Simulation summary

Within DFT-HSE06, GaIn₆ [C2/m, monoclinic] is found to have a density of states within about 0.4 eV of the Fermi level of 0.407 states/eV per atom.
Within MS-B86bl, a Ta-for-Ti substitution (TaTi) in C₄Hf₂SiTi [P3m1, trigonal] (1 out of 4) is found to have a substitution energy of 0.4 eV.
Within DFT-HSE06, Hf substituting for Zr in ZrMo2O8 [C2/m] (1 in 4) (remark: doubtful: it includes the strain energy of another functional's geometry) is found to have a substitution energy of -0.9 eV.
A neutral vacant Sn site (VSn) (site 3 of 3) in Ga₃MgSn₄Sr₂ [P4̄m2, tetragonal] (30-atom supercell) was studied in DFT-PBEsol (remark: doubtful: a label or description may not fit the structure that was computed), where its density of states within about 0.4 eV of the Fermi level equals 0.434 states/eV per atom.
Pd5Si [Cmcm] was studied in r2SCAN+rVV10, where its density of states within about 0.4 eV of the Fermi level equals 0.642 states/eV per atom.
Within DFT-PBEsol, the (100) Al₃IrLa surface [I4mm, tetragonal] (10.7 Å thick layer) is found to have a density of states within about 0.2 eV of the Fermi level of 0.718 states/eV per atom.
Within DFT-PBEsol, the (112̄0) Ca₂CuNi₃Si₂ surface [P3m1, trigonal] (6.0 Å thick layer) is found to have a density of states within about 0.2 eV of the Fermi level of 0.619 states/eV per atom.
Within DFT-HSE06, a (110) film of MoRu3Si2 (about 8 Å thick (on the ordered crystal's own axes), with Co for the outermost Ru) is found to have a calculated band gap of 0.0 eV.
Within DFT-HSE06, a Hf-for-Ti substitution (Hf_{Ti}) (next to 1 Ti, 12 V and 3 Zr) in Ti₃V₈Zr [P3m1, trigonal] (1 out of 9) is found to have a density of states within about 0.4 eV of the Fermi level of 1.100 states/eV per atom.
the (112̄0) CuSe₂Y surface [P3m1, trigonal] (4.0 Å thick layer) was studied in DFT-r2SCAN, where its electron affinity equals 3.0 eV.
the (100) Au₂NSr₄ surface [I4/mmm, tetragonal] (10.1 Å thick layer) was studied in DFT-r2SCAN (remark: doubtful), where its density of states within about 0.2 eV of the Fermi level equals 0.443 states/eV per atom.
A Ge-for-W substitution (GeW) in scheelite-type barium tungsten oxide (12.5% Ge doping) was studied in DFT-r2SCAN, where its lattice constant a equals 5.635 Å, its lattice constant c equals 12.70 Å, its mean distance from the doped site to its 4 nearest neighbours equals 1.757 Å and its change in volume per atom equals -0.168 %.